Simulation summary

- tin silicide (SnSi5) in #156, As(Sn) center, 1 in every 4 substituted: rSCAN (remark: doubtful: it includes the strain energy of another functional's geometry) substitution energy -0.07 eV
- Mo2S3Se in #156, Mo(i) (q = 0) center, supercell size: 24 atoms: PBE0 (remark: doubtful) total spin magnetic moment of the cell 0.500 μB, largest atomic spin magnetic moment 0.147 μB
- tantalum niobium carbide (TaNb2C3) in #71, (001) face, 4.8 Å thin film: PBE avg. NN distance rNN 2.181 Å, z_max − z_min of the slab's atomic positions 3.155 Å, minimum nearest-neighbour distance 2.125 Å
- Re2Ru3Pd3 in P-1, Fe substituting for Ru (next to 5 Pd, 3 Re and 4 Ru), 1 in 12: PBE a 2.731 Å, b-axis lattice constant 4.768 Å, c-axis lattice parameter 9.064 Å, average of the 12 shortest interatomic distances from the doping site 2.724 Å, volume change per atom -0.377 %